Simulation summary

compound  symmetry  case  theory  remark  result
the aqueous cleavage of the Si-N bond of Si(NHSiH3)(OH)2-NHSiH3 (a cluster model of silicon nitride) by HF2⁻ with NH4⁺  -  3 further explicit waters, etchant at 1 mol/L, its parts already together, a second alternative to the lowest path found, associative path  LC-ωPBE-D3(BJ)/SMD//B3LYP-D4  this method missed its lab check; ωB97M-V's Si-N barriers are far below those from measured etch rates  Gibbs energy barrier at 25 °C (largest rise from the reactants or any minimum reached first) 58.6 kJ/mol
vacancy-compensated monoclinic P21/c HfO2 (12.5 cation% La, 3.12% of O sites vacant) with the dopants in successively filled adjacent cation layers perpendicular to [010] of the polar phase  -  stress-free, Hf28La4O62 cell  HSE06 on r²SCAN+rVV10 geometries  not checked against measurements  highest filled level relative to the polar Pca21 phase's (aligned at the anions) -0.14 eV; lowest empty level relative to the polar Pca21 phase's (aligned at the anions) -0.18 eV
otherwise clean Ge(001)-2×1 under +1.5% in-plane strain  -  reaction GeH3* → GeH2* + H* (decomposition of an adsorbed fragment; the group's H moves to a surface Ge atom that is two bonds from its site, and its Ge atom bonds to a surface Ge atom that is two bonds from its site) at the two atoms of one dimer (Ge-GeH3 and Ge-H), 2.64 nm² cell  r²SCAN+rVV10  not checked against measurements  reaction energy (to the product, at the best site found) -0.37 eV
product complex of the gas-phase oxygen transfer Rh(EtCp) + N2O → RhO(EtCp) + N2  -  triplet  ωB97X-D3(BJ)  -  entropy at 298 K and 1 bar relative to the separated reactants -145.5 J/(mol K); Rh-N distance (additional bond between the two reactants) 2.05 Å; Rh-N Mayer bond order (additional bond between the two reactants) 0.41; total Hirshfeld charge on the first reactant's atoms 0.28 e; net spin population on the first reactant's atoms 1.02
a-In–Ga–Zn–O with cation ratio In:Ga:Zn = 5:1:3  -  Ga atom (with a share of the trapped electrons; neighbours O at 1.84, 1.92 and 1.98 Å; nearest metal In at 2.86 Å; 1.84 Å from the defect) at an O vacancy holding one H (charge -1; as H on metal; the missing O was bonded to 2 In, 1 Ga and 1 Zn; nearest metals Ga at 1.8 Å, In at 2.1 Å, In at 2.2 Å, Zn at 2.2 Å and In at 3.5 Å)  r²SCAN  not checked against measurements; a learned potential made the glass; it may ionize in a larger cell; metals trap two of the electrons, and in HSE06 such forms are almost never as stable as charge +1; without the cell's charged background, about 0.2 eV higher per unit of positive charge; with the core hole its sign may differ  initial-state Ga 1s binding-energy shift (relative to its element's mean in the defect-free film) 0.25 eV; initial-state Ga 1s binding-energy shift (relative to the same atom without the defect) 0.06 eV
zincite (zinc oxide)  -  Mo incorporated on the Zn sublattice (Mo_{Zn}), charge +3, 1 unpaired electron  r²SCAN + T-matrix  not checked against measurements; the defect's scattering is probably a little low; a charged defect's resonance can depend on the cell's size; leaves out scattering by the defect's spin or reorientation  lowest resonant phonon-scattering frequency (sharp or broad, from the scattering phase shifts) 1.8 THz
amorphous In-Ga oxide (In:Ga = 1:5)  -  O atom (neighbours Ga at 1.94 Å (which has 3 O), Ga at 1.94 Å (5 O), In at 2.12 Å (6 O); 3.54 Å from the defect) at an O vacancy (charge 0; the missing O was bonded to 3 Ga; nearest metals Ga at 1.9 Å, Ga at 2.2 Å, Ga at 2.4 Å, Ga at 2.6 Å and Ga at 3.9 Å)  HSE06 ΔSCF on r²SCAN geometries  not checked against measurements; a learned potential made the glass  core-level O 1s binding-energy shift (relative to its element's mean in the defect-free film) -1.11 eV
tetragonal rutile tin dioxide  -  Mn incorporated on the Sn sublattice (Mn_{Sn}), charge -1, spin 2, about C2h symmetry, nucleus: O with 2 Sn at 2.00 to 2.01 Å and 1 Mn at 2.12 Å, 2.12 Å from the atom with the most spin, mean of 2 alike  r²SCAN on HSE06 geometries  -  quadrupole coupling eQVzz/h of ¹⁷O 5.59 MHz; net spin on the atom (in its Voronoi cell) 0.059 electrons
α-Al2O3  R-3c  Bi on Al's site, net spin 1 μB at charge -1 and 0 μB at charge -2  HISS  such values missed their lab check  emission width at 0 K (hole capture at charge -2) 0.69 eV
polar orthorhombic Hf0.5Zr0.5O2(111) thin film (space group Pca2_1) with iridium (111) top and bottom electrodes shorted together  -  6 cation planes thick, ordered alloy, fcc Ir strained to fit the film, abrupt single-domain model, polarization counted from cubic fluorite, polarized from bottom to top, with one O vacancy just under cation plane 6 from the bottom (by its place in the cubic fluorite), on a site that is fourfold in the bulk, one per 45 Å², neutral cell  RPBE on r²SCAN+rVV10 geometries  not checked against measurements  vacancy formation energy (relative to O2 at 0 K, uncorrected) 3.94 eV
zinc blende ZnSe  -  selenium–zinc divacancy (V_{Se}–V_{Zn}), in its lowest form at each charge  DD-r²SCAN  not checked against measurements  lowest principal value of the elastic dipole (positive if it expands the crystal) (charge 0) -0.6 eV; middle principal value of the elastic dipole (positive if it expands the crystal) (charge 0) 1.8 eV; highest principal value of the elastic dipole (positive if it expands the crystal) (charge 0) 1.8 eV
a-In–Ga–Zn–O with cation ratio In:Ga:Zn = 2:1:2  -  hydroxyl's O at interstitial H (charge -1; with two electrons trapped on metals)  r²SCAN  such values missed their lab check; a learned potential made the glass; most sites may ionize in a larger cell; some sites aren't minima in HSE06; most sites include a lasting rearrangement of the glass; most sites are probably less stable than at charge +1  size of the quadrupole coupling C_Q of ¹⁷O (mean over the 7 sites where it's bonded to 2 In and 1 Zn) 4.97 MHz; size of the quadrupole coupling C_Q of ¹⁷O (mean over the 6 sites where it's bonded to 1 In and 2 Zn) 5.85 MHz